Simulation summary

Q: What does HSE06 give for a pair made of vanadium substituting for silicon and fluorine at an interstitial site in 4H-carborundum (most favourable atomic arrangement for each defect charge) (remark: not checked against measurements)?
A: The V_rel (q = 0) is 10.2 Å³, the slope of the defect formation energy versus biaxial strain in the (001) plane (tensile positive) for charge state 0 is -280 meV/%, the strain sensitivity of the defect formation energy under [100] uniaxial tensile stress, signed minimum over orientations (q = 0) is -115 meV/% and the maximum ∂E_form/∂ε over orientations, uniaxial tension along [100] with lateral relaxation, charge state 0 is -102 meV/%.

Task: estimate the HSE06 result for Ge on Al's site next to Hf on Al's site in α-Al2O3 [R-3c] (in its lowest form at each charge) (remark: not checked against measurements).
Answer: V_rel (q = 0) 19.8 Å³, slope of the defect formation energy versus biaxial strain in the (001) plane (tensile positive) for charge state 0 -551 meV/% and slope of defect formation energy vs. axial tensile strain, uniaxial stress in the [100] direction, q = 0 -193 meV/%

Task: estimate the HSE06 result for Ca on Ga's site next to Zr on Ga's site in β-Ga2O3 [C2/m] (in its lowest form at each charge) (remark: not checked against measurements).
Answer: relaxation volume in charge state +1 with the Fermi level at the valence band maximum 21.9 Å³ and Ω_rel for q = +1 with EF at the conduction-band minimum 29.3 Å³

Q: What does HSE06 give for a nitrogen–yttrium defect pair (N_O–Y_Zr) in zircon-type ZrSiO₄ (most favourable atomic arrangement for each defect charge) (remark: the pair may not be bound; not checked against measurements)?
A: The relaxation volume in charge state -2 with the Fermi level at the valence band maximum is 12.8 Å³, the Ω_rel for q = -2 with EF at the conduction-band minimum is 3.9 Å³, the strain derivative of the defect formation energy, dE_f/dε, for biaxial tension in the (001) plane, q = -2, EF at the VBM is -196 meV/%, the rate of change of the formation energy with uniaxial-stress tensile strain along [100], q = -2, Fermi energy at the valence band edge, lowest value over orientations is -97 meV/% and the maximum strain derivative of the defect formation energy over orientations, uniaxial tension along [100], charge state -2, Fermi level at the VBM is -91 meV/%.

Q: What does HSE06 give for vanadium substituting for yttrium in bixbyite yttrium sesquioxide (most favourable atomic arrangement for each defect charge) (remark: not checked against measurements)?
A: The relaxation volume in charge state -1 with the Fermi level at the valence band maximum is -4.7 Å³ and the Ω_rel for q = -1 with EF at the conduction-band minimum is -9.4 Å³.

Q: What does DD-r2SCAN give for a magnesium–magnesium defect pair (Mg_Si–Mg_Si) in beta-trisilicon tetranitride [No. 176] (most favourable atomic arrangement for each defect charge) (remark: not checked against measurements)?
A: The relaxation volume in charge state -2 with the Fermi level at the valence band maximum is 15.2 Å³, the Ω_rel for q = -2 with EF at the conduction-band minimum is 10.7 Å³, the strain derivative of the defect formation energy, dE_f/dε, for biaxial tension in the (001) plane, q = -2, EF at the VBM is -462 meV/%, the rate of change of the formation energy with uniaxial-stress tensile strain along [100], q = -2, Fermi energy at the valence band edge, lowest value over orientations is -194 meV/% and the maximum strain derivative of the defect formation energy over orientations, uniaxial tension along [100], charge state -2, Fermi level at the VBM is -94 meV/%.

Task: estimate the HSE06 result for a hafnium–oxygen defect pair (Hf_In–Oᵢ) in bixbyite diindium trioxide (most favourable atomic arrangement for each defect charge) (remark: the pair may not be bound; not checked against measurements).
Answer: relaxation volume in charge state +2 with the Fermi level at the valence band maximum 9.9 Å³ and Ω_rel for q = +2 with EF at the conduction-band minimum 21.8 Å³

Task: estimate the r2SCAN result for interstitial N next to a vacancy of Si in TiSi2 [Cmcm] (vacancy on the 4c Si site whose nearest neighbor is Si at 2.38 Å).
Answer: defect relaxation volume (216-site supercell) 4.3 Å³, d_min(defect–Si) 1.82 angstrom, d(N–vac) 1.94 angstrom and Q_Bader(N), defect atom -2.05 e

Q: What does DD-r2SCAN give for a silicon–titanium defect pair (Si_Hf–Ti_Hf) in polar orthorhombic hafnium(IV) oxide [No. 29] (most favourable atomic arrangement for each defect charge) (remark: not checked against measurements)?
A: The V_rel (q = 0) is -5.5 Å³, the slope of the defect formation energy versus biaxial strain in the (001) plane (tensile positive) for charge state 0 is -2 meV/% and the slope of defect formation energy vs. axial tensile strain, uniaxial stress in the [100] direction, q = 0 is -104 meV/%.

Q: What does r2SCAN give for a calcium–titanium defect pair (Ca_Al–Ti_Al) in AlN (aluminium nitride) (most favourable atomic arrangement for each defect charge) (remark: not checked against measurements)?
A: The V_rel (q = 0) is 14.8 Å³, the slope of the defect formation energy versus biaxial strain in the (001) plane (tensile positive) for charge state 0 is -374 meV/%, the strain sensitivity of the defect formation energy under [100] uniaxial tensile stress, signed minimum over orientations (q = 0) is -136 meV/% and the maximum ∂E_form/∂ε over orientations, uniaxial tension along [100] with lateral relaxation, charge state 0 is -129 meV/%.

Q: What does r2SCAN give for a platinum substitutional (Pt_C) in C (carbon) [No. 227] (most favourable atomic arrangement for each defect charge) (remark: the spin is unsure)?
A: The V_rel (q = 0) is 14.7 Å³, the biaxial strain coefficient of the defect formation energy ((001) plane, tensile positive), lowest value over all orientations, charge state 0 is -884 meV/%, the biaxial strain coefficient of the defect formation energy ((001) plane, tensile positive), highest value over all orientations, charge state 0 is -666 meV/%, the strain sensitivity of the defect formation energy under [110] uniaxial tensile stress, signed minimum over orientations (q = 0) is -605 meV/% and the maximum ∂E_form/∂ε over orientations, uniaxial tension along [110] with lateral relaxation, charge state 0 is -268 meV/%.

Task: estimate the HSE06 result for N on O's site next to N on O's site in monoclinic ZrO2 [P21/c] (in its lowest form at each charge) (remark: not checked against measurements).
Answer: relaxation volume in charge state +3 with the Fermi level at the valence band maximum 5.4 Å³ and Ω_rel for q = +3 with EF at the conduction-band minimum 3.7 Å³